Task: estimate the PBEsol ΔSCF on r2SCAN+rVV10 geometries result for a surface Si atom (bonded to Si and 2 Ge, and to O of the adsorbate; 2.1 Å below the adsorbate-free surface's top heavy atom) beside reacted MoO2Cl2 (turned into Cl3MoO2 (with Cl from the slab, on Si)) on Si₀.₅Ge₀.₅(100)-2×1 with 1 ML of Cl (one on every dimer atom) (at a coverage of 0.82/nm²) (remark: its lab check passed, but had no case like this; one random arrangement of the alloy; other products may be lower).
Answer: BE(Si 2p3/2) relative to E_vac of the surface prior to adsorption (single-line experimental calibration) 106.01 eV and Si 2p3/2 binding energy shift relative to the substrate peak 0.64 eV

Task: estimate the HSE06 ΔSCF on r2SCAN+rVV10 geometries result for a Si atom (in Cl2Si; bonded to 2 Cl, and to 2 O of the surface) of the adsorbed product of the step O-H* + O-SiCl3* → (O)2SiCl2* + HCl (earlier: SiCl4 binds at O-H and loses Cl as HCl) on α-cristobalite SiO2(101) with 4.9 single silanols per nm² (coverage 0.61 per nm²) (remark: its lab check passed, but had no case like this; the product may have lower forms).
Answer: BE(Si 2p3/2) relative to E_vac of the surface prior to adsorption (single-line experimental calibration) 109.72 eV and Si 2p3/2 binding energy shift relative to the substrate peak 1.03 eV

Q: What does PBEsol ΔSCF on r2SCAN+rVV10 geometries give for a Si atom (bonded to 3 H and Si; 2.5 Å above the adsorbate-free surface's top heavy atom) of intact adsorbed Si2H6 on bare β-Si3N4(0001) (coverage 0.67 per nm²) (remark: its lab check passed, but had no case like this; the surface is metastable, as it has a lower form; at best metastable, as a reacted form is lower)?
A: The BE(Si 2p3/2) relative to E_vac of the surface prior to adsorption (single-line experimental calibration) is 106.04 eV and the Si 2p3/2 binding energy shift relative to the substrate peak is -0.69 eV.

Q: What does r2SCAN ΔSCF on r2SCAN+rVV10 geometries give for a surface Si atom (bonded to Cl and 2 Si, and to O of the adsorbate; 1.9 Å below the adsorbate-free surface's top heavy atom) beside reacted HCHO (inserted into a surface Si-Si bond) on Cl-terminated Si(100)-(2×1) (one Cl per dimer atom) (at a coverage of 0.85/nm²) (remark: other products may be lower)?
A: The BE(Si 2p3/2) relative to E_vac of the surface prior to adsorption (single-line experimental calibration) is 106.44 eV, the Si 2p3/2 binding energy shift relative to the substrate peak is 1.52 eV, the Si 2p3/2 BE shift from the substrate line (initial-state part only) is 0.94 eV and the final-state (screening) contribution to the Si 2p3/2 binding energy shift from the substrate line is 0.58 eV.

Task: estimate the r2SCAN ΔSCF on r2SCAN+rVV10 geometries result for a Si atom (in Cl3Si; bonded to 3 Cl, and to O of the surface) of reacted SiCl4 (split into Cl3Si (on O) and Cl (on Hf)) on am-HfO₂ with a surface F concentration of 6.7 at./nm² (at a coverage of 0.84/nm²) (remark: its lab check passed, but had no case like this; one small patch, and a learned potential made the glass; the surface is metastable, as it has a lower form; other products may be lower).
Answer: BE(Si 2p3/2) relative to E_vac of the surface prior to adsorption (single-line experimental calibration) 109.02 eV

Q: What does PBEsol ΔSCF on r2SCAN+rVV10 geometries give for a surface Si atom (bonded to 4 Ni, and to Cl and Nb of the adsorbate; 0.1 Å above the adsorbate-free surface's top heavy atom; one of 2 alike) beside reacted NbCl5 (split into Cl3Nb (on Ni and Si), Cl (on Si) and Cl (on Ni and Si)) on bare NiSi (010) substrate (Pnma axes, b < a, c) (at a coverage of 0.89/nm²) (remark: its lab check passed, but had no case like this; the thin slab distorts; the surface is metastable, as it has a lower form; other products may be lower)?
A: The Si 2p3/2 core-level binding energy (CLBE, Fermi-level reference, aligned to one measured peak) is 100.14 eV and the Si 2p3/2 binding energy shift relative to the substrate peak is 0.38 eV.